C16H28Co2N2O22P4 (P-1)
functional: r2SCAN+rVV10
average N Bader charge: -1.36 e
average H Bader charge: 0.40 e
average Co Bader charge: 1.46 e
average C Bader charge: 0.28 e
average P Bader charge: 3.62 e
average O Bader charge: -1.38 e

triclinic Ca<sub>13</sub>Rh<sub>2</sub> (#2)
functional: r²SCAN
average Ca Bader charge: 0.64 e
average Rh Bader charge: -3.84 e